When PtN2O2 in R-3m (+1.2% uniaxial strain along [1-100]) is calculated with r2SCAN+D3(BJ), the lowest photon energy hν with α ≥ 10 μm⁻¹ is 2.528 eV, the reflectance R at λ = 589 nm is 20.73 %, the optical constant n at 589 nm is 2.672, the 589 nm extinction coefficient is 0.000, the optical constant n at 193 nm is 1.765 and the 193 nm extinction coefficient is 1.105.
We ran r2SCANh on lithium metavanadate in R-3 and found that its lowest photon energy hν with α ≥ 10 μm⁻¹ is 4.086 eV, its reflectance R at λ = 589 nm is 17.61 %, its optical constant n at 589 nm is 2.446, its 589 nm extinction coefficient is 0.000, its optical constant n at 193 nm is 1.891 and its 193 nm extinction coefficient is 0.800.
We ran HSE06 on chalcopyrite CuBSe2 in I-42d and found that its lowest photon energy hν with α ≥ 10 μm⁻¹ is 3.650 eV, its reflectance R at λ = 589 nm is 23.07 %, its optical constant n at 589 nm is 2.848, its 589 nm extinction coefficient is 0.000, its optical constant n at 193 nm is 2.103 and its 193 nm extinction coefficient is 1.837.
We ran HSE06 on Zr2HfS2Se4 in P3m1 (-0.75% biaxial strain parallel to (0001)) and found that its lowest photon energy hν with α ≥ 10 μm⁻¹ is 2.031 eV, its reflectance R at λ = 589 nm is 39.39 %, its optical constant n at 589 nm is 4.260, its 589 nm extinction coefficient is 0.668, its optical constant n at 193 nm is 2.475 and its 193 nm extinction coefficient is 1.935.
We ran SCAN+rVV10 on YTiTa2O8 in P2 and found that its lowest photon energy hν with α ≥ 10 μm⁻¹ is 4.455 eV, its reflectance R at λ = 589 nm is 15.08 %, its optical constant n at 589 nm is 2.253, its 589 nm extinction coefficient is 0.175, its optical constant n at 193 nm is 2.362 and its 193 nm extinction coefficient is 1.327.
We ran EV93 on AuAlSnSe4 in I-4 and found that its lowest photon energy hν with α ≥ 10 μm⁻¹ is 1.732 eV, its reflectance R at λ = 589 nm is 24.50 %, its optical constant n at 589 nm is 2.636, its 589 nm extinction coefficient is 0.864, its optical constant n at 193 nm is 2.163 and its 193 nm extinction coefficient is 1.736.
We ran r2SCAN+rVV10 on Pb3Cl2Br4 in P-3m1 (in the unit cell of Sn3Cl2Br4) and found that its lowest photon energy hν with α ≥ 10 μm⁻¹ is 4.014 eV, its reflectance R at λ = 589 nm is 16.23 %, its optical constant n at 589 nm is 2.349, its 589 nm extinction coefficient is 0.000, its optical constant n at 193 nm is 1.539 and its 193 nm extinction coefficient is 2.181.
We ran HSE06+D3 on Ga5H9 in I4mm (at 2 GPa) and found that its lowest photon energy hν with α ≥ 10 μm⁻¹ is 3.529 eV, its reflectance R at λ = 589 nm is 15.29 %, its optical constant n at 589 nm is 2.284, its 589 nm extinction coefficient is 0.000, its optical constant n at 193 nm is 1.825 and its 193 nm extinction coefficient is 1.398.
We ran rev-vdW-DF2 on ordered Cd0.5Mg0.5Se in Pmmn (remark: doubtful) and found that its lowest photon energy hν with α ≥ 10 μm⁻¹ is 1.749 eV and its 589 nm extinction coefficient is 0.599.
When SrMgSn2Se4 in Cmmm (+3% biaxial strain in the (100) plane) is calculated with LAK (remark: doubtful: so small a gap may close between the k-points), the lowest photon energy hν with α ≥ 10 μm⁻¹ is 1.305 eV, the reflectance R at λ = 589 nm is 43.50 %, the optical constant n at 589 nm is 4.024, the 589 nm extinction coefficient is 1.802, the optical constant n at 193 nm is 1.428 and the 193 nm extinction coefficient is 1.643.
We ran r2SCAN+D3(BJ) on BiTeF in P3m1 and found that its lowest photon energy hν with α ≥ 10 μm⁻¹ is 2.270 eV, its reflectance R at λ = 589 nm is 36.93 %, its optical constant n at 589 nm is 4.079, its 589 nm extinction coefficient is 0.270, its optical constant n at 193 nm is 0.748 and its 193 nm extinction coefficient is 1.597.
When AgH2OCl in Pmma (-1% biaxial strain parallel to (001)) is calculated with DD-r2SCANH, the lowest photon energy hν with α ≥ 10 μm⁻¹ is 6.446 eV, the reflectance R at λ = 589 nm is 6.772 %, the optical constant n at 589 nm is 1.704, the 589 nm extinction coefficient is 0.000, the optical constant n at 193 nm is 2.109 and the 193 nm extinction coefficient is 0.145.